Formula & Symmetry & System & Method & Remark & Result \\
\hline
α-quartz silica & P3221 & Nb_Si, spin-polarized, total moment 1 μB at charge state 0 and 2 μB at charge state -1 & DFT-r2SCAN & such values missed their lab check & E_rel (q = 0, from the q = -1 geometry) 1.30 eV; Huang–Rhys S of the final charge state 0 after a vertical transition at the geometry of charge state -1 34; effective vibrational energy ħΩ of the charge 0 state along the 0/-1 configuration coordinate 31 meV; effective vibrational energy ħΩ of the charge -1 state along the 0/-1 configuration coordinate 32 meV; emission bandwidth at 0 K for hole capture by a center of charge -1 0.62 eV \\
monoclinic hafnium oxide & - & H_i, spin-polarized, total moment 1 μB at charge state 0 and 0 μB at charge state -1 & DD-r2SCAN & one charge is never the lowest (negative U); such values missed their lab check & E_rel (q = 0, from the q = -1 geometry) 1.76 eV; Huang–Rhys S of the final charge state 0 after a vertical transition at the geometry of charge state -1 51; effective vibrational energy ħΩ of the charge 0 state along the 0/-1 configuration coordinate 31 meV; E_rel (q = -1, from the q = 0 geometry) 2.07 eV; Huang–Rhys S of the final charge state -1 after a vertical transition at the geometry of charge state 0 49; effective vibrational energy ħΩ of the charge -1 state along the 0/-1 configuration coordinate 40 meV \\
β-silicon nitride & - & Se_N, N site with Si coordination number 3 and average bond distance 1.73 Å, supercell moment 0 μB for charge +1, 1 μB for charge 0, metastable atomic arrangement for charge +1 & DFT-HSE06 & one charge is never the lowest (negative U); such values missed their lab check & E_rel (q = +1, from the q = 0 geometry) 2.53 eV \\
4H-silicon carbide & P63mc & Va_Si–B_Si center, hh configuration (hexagonal Si site + hexagonal Si site), total magnetic moment 2 μB for q = -1 and 3 μB for q = -2, metastable configuration for q = -1 & DFT-HSE06 & may be a broken-symmetry spin state; the spin is unsure; the pair isn't bound at some charges; such values missed their lab check & E_rel (q = -1, from the q = -2 geometry) 0.23 eV; Huang–Rhys S of the final charge state -1 after a vertical transition at the geometry of charge state -2 3.4; effective vibrational energy ħΩ of the charge -1 state along the -1/-2 configuration coordinate 53 meV; E_rel (q = -2, from the q = -1 geometry) 0.23 eV; Huang–Rhys S of the final charge state -2 after a vertical transition at the geometry of charge state -1 3.4; effective vibrational energy ħΩ of the charge -2 state along the -1/-2 configuration coordinate 53 meV \\
InGaZnO4 & P2/m & Al on Ga's site next to a vacancy of O, with its cations ordered, on the O site with 2 Ga + 2 Zn neighbours at a mean 1.99 Å, net spin 1 μB at charge +1 and 0 μB at charge 0, in a metastable form at charge +1 & HISS & one charge is never the lowest (negative U); the pair isn't bound at some charges; such values missed their lab check & E_rel (q = +1, from the q = 0 geometry) 1.47 eV; Huang–Rhys S of the final charge state +1 after a vertical transition at the geometry of charge state 0 67; effective vibrational energy ħΩ of the charge +1 state along the +1/0 configuration coordinate 19 meV; E_rel (q = 0, from the q = +1 geometry) 1.25 eV; Huang–Rhys S of the final charge state 0 after a vertical transition at the geometry of charge state +1 51; effective vibrational energy ħΩ of the charge 0 state along the +1/0 configuration coordinate 21 meV \\
wurtzite gallium nitride & P63mc & Va_N–Sc_Ga center, spin-polarized, total moment 0 μB at charge state +1 and 1 μB at charge state 0 & DFT-r2SCAN & such values missed their lab check & E_rel (q = +1, from the q = 0 geometry) 0.61 eV; Huang–Rhys S of the final charge state +1 after a vertical transition at the geometry of charge state 0 19; effective vibrational energy ħΩ of the charge +1 state along the +1/0 configuration coordinate 27 meV; E_rel (q = 0, from the q = +1 geometry) 0.59 eV; Huang–Rhys S of the final charge state 0 after a vertical transition at the geometry of charge state +1 18; effective vibrational energy ħΩ of the charge 0 state along the +1/0 configuration coordinate 28 meV \\
silicon-I & - & Va_Si–S_Si center, spin-polarized, total moment 0 μB at charge state 0 and 1 μB at charge state -1 & DD-r2SCAN & the spin is unsure; a lower electronic state was found; such values missed their lab check & E_rel (q = 0, from the q = -1 geometry) 0.22 eV; Huang–Rhys S of the final charge state 0 after a vertical transition at the geometry of charge state -1 14; effective vibrational energy ħΩ of the charge 0 state along the 0/-1 configuration coordinate 16 meV; E_rel (q = -1, from the q = 0 geometry) 0.17 eV; Huang–Rhys S of the final charge state -1 after a vertical transition at the geometry of charge state 0 14; effective vibrational energy ħΩ of the charge -1 state along the 0/-1 configuration coordinate 12 meV \\